Computed values

PBE0-D3(BJ) run on gas-phase reaction Rh(tfac)3 → Rh(tfac)2 + tfac, tfac: trifluoroacetylacetonato finished: interatomic distance from rhodium to the oxygen atom of the leaving ligand in the reactant = 1.990 Å, total Wiberg-Mayer bond order to the dissociating ligand = 0.84, total Bader charge of the departing ligand in the reactant complex = -0.52 e, electronic bond dissociation energy without fragment relaxation = 445 kJ mol⁻¹
PBE0-D3(BJ) run on gas-phase reaction Rh(thd)(CO)2 → Rh(CO)2 + thd, thd: 2,2,6,6-tetramethyl-3,5-heptanedionato finished: interatomic distance from rhodium to the oxygen atom of the leaving ligand in the reactant = 2.017 Å, total Wiberg-Mayer bond order to the dissociating ligand = 0.64, total Bader charge of the departing ligand in the reactant complex = -0.59 e, electronic bond dissociation energy without fragment relaxation = 496 kJ mol⁻¹